DFT results

HSE06 predicts that La on In's site in bixbyite In2O3 [Ia-3] (C2-symmetric In site, charge +2) has a d(La–O) for the 2 closest O atoms of 2.30 angstrom, a La–O stretching force constant for the 2 nearest O neighbors of 6.9 eV/Å², a d(La–O) for the 3rd–4th nearest O atoms of 2.32 angstrom, a radial force constant per pair for the 3rd to 4th shortest La–O distances of 5.7 eV/Å², a lanthanum–oxygen separation for the 5th to 6th closest neighbouring oxygen atoms of 2.33 angstrom and a k_stretch(La–O) for the 5th–6th nearest O of 6.7 eV/Å².